Calculated properties

| Crystal | Space group | Method | Result |
|---|---|---|---|
| Cd5ZnS4Se2 | Pmm2 | RS-DDH | calculated VBM–CBM gap 2.10 eV |
| Sr2GeSe3 | P-3m1 | DFT (PBEsol) | electron effective mass m* 0.25 m_0 |